Crystal	Case	Functional	Remark	Reaction free energy ΔG (T = 25 °C, p = 1 bar for each gas) [eV]	Reaction free energy ΔG (T = 400 °C, p = 1 bar for each gas) [eV]	Reaction free energy ΔG (T = 900 °C, p = 1 bar for each gas) [eV]
organosilicate glass (SiCOH) with CH3/Si = 2/3 (Si27C18O45H54 model)	reaction Si-O + H2O → Si-OH + H-O of one molecule with one Si-O bond, cleavage of one 1.64 Å bond chosen for a low-lying product, between an attacked Si bonded to 3 O and 1 C and a leaving O bridging 2 Si at an angle of 140°	r²SCAN+rVV10	this method missed its lab check on reaction energies; the glass is a bond-switching model	0.06	0.67	1.44